{"formula": "a-InGaZnO (In:Ga:Zn = 2:1:1)", "case": "O atom (bonded to 2 In and 2 Zn; 2.99 Å from the defect) at interstitial H (charge -1; as a hydroxyl; nearest metals In at 2.6 Å, In at 2.7 Å, Zn at 2.8 Å, Ga at 2.8 Å and Zn at 3.2 Å)", "xc": "HSE06 on r2SCAN geometries", "remark": "such values missed their lab check; a learned potential made the glass; it may ionize in a larger cell; metals trap two of the electrons, and in HSE06 such forms are almost never as stable as charge +1", "quadrupole coupling C_Q of ¹⁷O [MHz]": 2.07}
{"formula": "amorphous In-Ga oxide (In:Ga = 1:2)", "case": "O atom (bonded to 1 In and 3 Ga; 3.95 Å from the defect) at interstitial H (charge -1; as a hydroxyl; nearest metals Ga at 2.5 Å, In at 2.6 Å, Ga at 2.7 Å, In at 2.7 Å and In at 3.5 Å)", "xc": "r2SCAN meta-GGA", "remark": "such values missed their lab check; a learned potential made the glass; metals trap two of the electrons, and in HSE06 such forms are almost never as stable as charge +1; includes a lasting rearrangement of the glass; the sign means little, as η is near 1", "quadrupole coupling C_Q of ¹⁷O [MHz]": 1.60, "field-gradient asymmetry η": 0.91}